DFT results

r²SCAN run on tetragonal ZnIrBa2N (P4/mmm), under uniaxial strain of -2% in the [110] direction finished: mean transverse strain = 0.709 %
HSE run on tetragonal SiGe7 (P-4m2), under uniaxial strain of -2% in the [110] direction finished: mean transverse strain = 0.543 %
HSE run on rhombohedral HfIn2MgO6 (R3), under uniaxial strain of -3% in the [11-20] direction finished: mean transverse strain = 1.062 %
r²SCAN run on tetragonal Pt4MoW (P4/mmm), under uniaxial strain of +2.4% in the [001] direction finished: mean transverse strain = -0.699 %
HSE run on Be3MgSeTe3 (R3m), -1.6% uniaxial strain along [0001] finished: mean transverse strain = 0.361 %
r²SCAN run on TiIrGe (P-6m2), -0.75% uniaxial strain along [0001] finished: mean transverse strain = 0.097 %
r²SCAN run on rhombohedral LAO (R-3c), under uniaxial strain of +1.2% in the [1-100] direction finished: mean transverse strain = -0.280 %
r²SCAN run on trigonal Al2Co2Si (P-3m1), under uniaxial strain of +2% in the [0001] direction finished: mean transverse strain = -0.401 %